{"formula": "subsurface interstitial H under the stepped Rh(211) surface", "case": "1.4 H atoms/nm², most stable site up to 2.15 Å deep", "xc": "rev-vdW-DF2", "Δr_max (host atoms) [Å]": 0.09, "deformation energy E_def of the host lattice [eV]": 0.15}
{"formula": "(001) surface of monoclinic WO3, bare at first, after ligand exchange of 2.8 O per nm² at a ratio of 2 Br per O", "case": "1.08 nm² surface cell", "xc": "RPBE//r²SCAN+rVV10", "vacuum-level shift ΔE_vac from the unmodified surface, with the slab-interior potential as reference [eV]": 0.05}
{"formula": "Zr/1T-HfS2 monolayer (single adatom)", "xc": "r²SCAN+rVV10", "remark": "this method missed its lab check on barriers; may depend on the cell and k-mesh; assumes that the spin changes freely along the path", "minimum activation energy for surface diffusion by hopping [eV]": 1.061}
{"formula": "bare hexagonal La2O3(0001)", "case": "ordered monolayer of the alcohol C10H5F17O (R-OH → RO* + H*, R = 1H,1H,2H,2H-perfluorodecyl, H* on a surface anion), 2.99 molecules per nm², 2 per cell", "xc": "optB88-vdW on rev-vdW-DF2 geometries", "remark": "not checked against measurements; includes a rearrangement of the surface", "monolayer formation energy per molecule from the uncoated substrate and the vapor (negative values favorable) [eV]": -2.35}
{"formula": "the gas-phase ion-pair formation e⁻ + NbF4(NEtMe) → NbF3(NEtMe)⁺ + F⁻ + e⁻", "xc": "B2GP-PLYP-D3(BJ)//ωB97X-D3(BJ)", "remark": "not checked against measurements", "thermochemical onset at 0 K [eV]": 8.67}
{"formula": "corundum (Al2O3)", "case": "Pd atom occupying an Al lattice site, charge -2, spin 1/2, about C1 symmetry, nucleus: O with 3 Al at 1.78 to 1.88 Å and 1 Pd at 2.41 Å, 2.41 Å from the atom with the most spin", "xc": "r²SCAN on HSE06 geometries", "e²qQ/h for ¹⁷O [MHz]": 2.91, "integrated spin magnetization in the atom's Voronoi volume [electrons]": 0.020}
{"formula": "OZn", "case": "Re atom occupying a Zn lattice site, charge +2, spin 3/2, about Cs symmetry, nucleus: O with 1 Re at 1.92 Å and 3 Zn at 2.03 to 2.15 Å, 1.92 Å from the atom with the most spin", "xc": "DD-PBE0 on HSE06 geometries", "¹⁷O A_iso [MHz]": -3.15, "¹⁷O dipolar hyperfine coupling T (A∥ = a_iso + 2T) [MHz]": -4.03, "e²qQ/h for ¹⁷O [MHz]": 2.66, "integrated spin magnetization in the atom's Voronoi volume [electrons]": 0.124}
{"formula": "N3Nb4", "sg": "I4/mmm", "case": "Mo diffusion by exchange with a vacancy, occupying the Nb lattice site, associated with a missing Nb atom", "xc": "PBEsol on r²SCAN geometries", "remark": "the same calculation in r2SCAN missed its lab check", "diffusion activation energy at constant vacancy concentration [eV]": 3.54}
{"formula": "amorphous InGaO_x (In/Ga = 1/5)", "case": "O atom (bonded to 1 In and 2 Ga at 1.85 to 2.14 Å), quenched structure 4, no defects", "xc": "LAK on r²SCAN geometries", "remark": "such values missed their lab check; a learned potential made the glass; the sign means little, as η is near 1", "¹⁷O quadrupole coupling C_Q (eQV_zz/h) [MHz]": -3.97}
{"formula": "MoBr(ads) → Mo(ads) + Br(ads) on Mo3Si(110) (Si termination) with 14.8 Si nm⁻² preadsorbed", "case": "surface cell area 1.35 nm²", "xc": "rev-vdW-DF2", "remark": "this method missed its lab check on clean surfaces' barriers; the layer has a lower arrangement that the search missed; the surface itself rearranges; the layer rearranges into a higher form than its reference, and a lower one may exist; the top lies below the separated reactants or products", "ΔE_a,app (covered − clean), with gas-phase reference states [eV]": -0.52}
{"formula": "W", "sg": "Im-3m", "case": "randomly placed Pt atoms on W sites, 3.0 per 100 lattice sites", "xc": "DFT (PBEsol)", "smallest nearest-neighbour separation between platinum atoms [Å]": 2.88, "minimum interatomic distance r_min for Pt-W pairs [Å]": 2.68, "smallest nearest-neighbour separation between tungsten atoms [Å]": 2.64}
{"formula": "dimerized Si(100) slab (2×1 reconstruction, one terminal H per dimer atom)", "case": "band of the C-H stretch of CH2 bonded to C and N (the highest in wavenumber of 4 such; one mode per cell) at the reacting site after the step Si-H* + Hf(NEt2)4 → Si-Hf(NEt2)3* + HNEt2, cell area 1.2 nm²", "xc": "r²SCAN+rVV10", "remark": "the product may have lower forms", "harmonic normal-mode frequency [cm-1]": 3049, "anharmonic wavenumber estimated from a Morse potential [cm-1]": 2920, "harmonic wavenumber after deuteration (H → D) [cm-1]": 2251}